Calculated properties

crystal; case; theory; remark; intensity-weighted band center in the harmonic approximation [cm⁻¹]
α-cristobalite SiO2(101) with a single-silanol density of 4.9 nm⁻²; "band of the O-H stretch of weakly hydrogen-bonded OH bonded to Si (the highest in wavenumber of 3 such; 2 modes per cell) at the reacting site after the step Zr-O-H* + HfCl4 → Zr-O-HfCl3* + HCl (earlier: ZrCl4 binds at O-H and loses Cl as HCl, then H2O replaces the grafted group's Cl with OH, releasing HCl (three times)), computational cell 1.6 nm² in area"; DFT (PBEsol); "such values missed their lab check in r2SCAN+rVV10; the product may have lower forms"; 3604